r2SCAN predicts that B3 beryllium selenide has an elastic shear modulus of 57 GPa and an elastic modulus (E) of 138 GPa.

rev-vdW-DF2 predicts that β-indium monoselenide has a volume of 29.6 Å³/atom.

r2SCAN predicts that AuCa$_3$Ge$_3$ [C2/m] has an elastic shear modulus of 40 GPa and an elastic modulus (E) of 97 GPa.

r2SCAN gives Zr$_4$CN [C2/m] a transport spin polarisation P$_t$ (negative for minority spin) of 0.00 %, an ω$_p$,min over all directions of 3.69 eV, a maximum plasma frequency over all directions of 4.40 eV, a resistivity–mean free path product of 12.2 10⁻¹⁶ Ω m², a resistivity–mean free path product along the most favorable axis of 10.8 10⁻¹⁶ Ω m² and a resistivity–mean free path product along the least favorable axis of 15.7 10⁻¹⁶ Ω m².

r2SCAN+rVV10 predicts that the (510) surface of PrPd2Sn4 [Cmcm] has a γ$_{surf}$ of 1.08 J/m2.

G0W0 from r2SCAN gives Ti$_4$HfN$_4$ [I4/m] a G0W0 electron lifetime at 2 eV of 4.0 fs, an electron IMFP at 2 eV (G0W0) of 0.7 nm, an electron IMFP at 5 eV (G0W0) of 0.2 nm, a G0W0 hole lifetime at 2 eV of 5.2 fs and a G0W0 hole inelastic mean free path at 2 eV of 2.06 nm.

r2SCAN predicts that SiO$_2$ (silica) [I$\bar{4}$2d] has a calculated density of 2.23 g/cm3, a decomposition energy (negative if stable) of 6 meV/atom and an E$_{coh}$ of 6.47 eV/atom. In experiments on SiO2 (phase not stated), the density is 2.65 g/cm³ (crystalline). In experiments on SiO2 (α), the cohesive energy is 1851 kJ/mol (0 K, from formation enthalpies).

r2SCAN+U predicts that Cs4ZnP2 [#166] has a κ$_L$ along a at 300 K (BTE, r2SCAN+U) of 0.63 W/(m·K), a r2SCAN+U phonon thermal conductivity in the b direction at 300 K from the Boltzmann transport equation of 0.63 W/(m·K), a r²SCAN+U Boltzmann transport lattice thermal conductivity κ$_{lat}$ along [001] at 300 K of 0.54 W/(m·K), a maximum directional κ$_L$ at 300 K from the r2SCAN+U phonon Boltzmann transport equation of 0.63 W/(m·K), a MFP above which phonons contribute half of κ$_L$ at 300 K from the Boltzmann transport equation with r²SCAN+U of 14.0 nm and an average lattice thermal conductivity of the isotopically pure crystal at 300 K (BTE, r2SCAN+U) of 0.60 W/(m·K).